First-principles data

Compound; Space group; System; Theory; Remark; Result
HfZrO4 (HZO); Pc; Al at the Zr position adjacent to a vacancy on the O sublattice, ferroelectric orthorhombic phase with alternating (001) planes of Hf and Zr, q = +1, at the O site neighboring 2 Zr at 2.04–2.16 Å and 1 Hf at 2.13 Å; r²SCAN; "such values missed their lab check, which had only other elements; the frozen core may make Hf's shifts 10 to 20% too large"; "initial-state chemical shift of the hafnium 4f binding energy for one atom 3.2 Å from the centre of the defect, referenced to the perfect lattice 0.24 eV; initial-state chemical shift of the hafnium 4f binding energy for one atom 3.9 Å from the centre of the defect, referenced to the perfect lattice 0.02 eV; initial-state chemical shift of the hafnium 4f binding energy for one atom 5.6 Å from the centre of the defect, referenced to the perfect lattice 0.37 eV"
monoclinic hafnia; P21/c; vanadium at the Hf position, in the q = +1 charge state; r²SCAN; "such values missed their lab check, which had only other elements; the frozen core may make Hf's shifts 10 to 20% too large"; "initial-state chemical shift of the hafnium 4f binding energy for one atom 3.2 Å from the centre of the defect, referenced to the perfect lattice 0.30 eV; Hf 4f ΔBE (initial state, defective minus perfect crystal, 2-atom average at 3.4 Å from the defect center) 0.22 eV; Hf 4f ΔBE (initial state, defective minus perfect crystal, 3-atom average at 3.5 Å from the defect center) 0.10 eV; initial-state chemical shift of the hafnium 4f binding energy for one atom 3.6 Å from the centre of the defect, referenced to the perfect lattice 0.11 eV; initial-state chemical shift of the hafnium 4f binding energy for one atom 3.8 Å from the centre of the defect, referenced to the perfect lattice 0.40 eV; initial-state chemical shift of the hafnium 4f binding energy for one atom 3.9 Å from the centre of the defect, referenced to the perfect lattice 0.42 eV"